B3PW91 predicts that MoWCl6Br2 (Imm2) has a computed band gap of 1.41 eV.